Within GGA-PBE, Co4GeSi3 in Pm is found to have a ΔEf of -0.42 eV per atom. MoNbS4 in P-6m2 was studied in SevenNet-l3i5 (machine-learned potential) (remark: doubtful: it includes the strain energy of another functional's geometry), where its ΔEf equals -0.91 eV per atom. Within TPSS, mercury(II) sulfate in Pmn21 (remark: doubtful: it includes the strain energy of another functional's geometry) is found to have a ΔEf of -0.95 eV per atom. Experimentally, it has a formation enthalpy of -704.2 kJ/mol (orthorhombic, 298 K). NbWCN in Pmm2 was studied in MS2 (remark: doubtful: it includes the strain energy of another functional's geometry), where its ΔEf equals -0.62 eV per atom. KBiHf2O6 in I-42m was studied in GGA-PBEsol, where its ΔEf equals -2.76 eV per atom. TiWAl6 in P4/mmm was studied in r²SCAN, where its ΔEf equals -0.32 eV per atom. Within SevenNet-0 (machine-learned potential), B8N5P3 in P3m1 (remark: doubtful: it includes the strain energy of another functional's geometry) is found to have a ΔEf of -0.49 eV per atom. Within r²SCAN, Au2Cu2In3Sn in Pmm2 is found to have a ΔEf of -0.09 eV per atom.